{"compound": "GaB2N2P", "space_group": "P3m1", "system": "on the lattice of AlB2N2P", "method": "DFT-r2SCAN", "bulk modulus [GPa]": 243}
{"compound": "Al₂CS", "space_group": "P3m1", "method": "PET-OMat-S (machine-learned potential)", "bulk modulus [GPa]": 90}
{"compound": "Li₂TaSbO₆", "space_group": "R3", "method": "DFT-PBE", "bulk modulus [GPa]": 138}
{"compound": "Ga3Ge2", "space_group": "P4/mbm", "method": "PET-OMat-S (machine-learned potential)", "bulk modulus [GPa]": 51}
{"compound": "Ge₂SSe", "space_group": "R3̄m", "method": "DFT-PBEsol", "bulk modulus [GPa]": 69}
{"compound": "SrScGeH", "space_group": "P-6m2", "method": "PET-OMat-S+D3(BJ) (machine-learned potential)", "bulk modulus [GPa]": 54}
{"compound": "Al₃NPAs", "space_group": "P3m1", "method": "DFT-r2SCAN", "bulk modulus [GPa]": 99}
{"compound": "NiCuAl₂", "space_group": "P4/mmm", "method": "PET-OMat-S (machine-learned potential)", "bulk modulus [GPa]": 137}
{"compound": "InGa₂AlSb₄", "space_group": "Pmm2", "method": "SevenNet-0 (machine-learned potential)", "bulk modulus [GPa]": 41}
{"compound": "AlIn₂GaO₆", "space_group": "R3", "method": "MACE-MPA-0 (machine-learned potential)", "bulk modulus [GPa]": 180}
{"compound": "InAlS3", "space_group": "R3c", "method": "MACE-MPA-0 (machine-learned potential)", "bulk modulus [GPa]": 81}
{"compound": "Zr₂NbO₆", "space_group": "P3̄m1", "method": "SevenNet-0 (machine-learned potential)", "bulk modulus [GPa]": 213}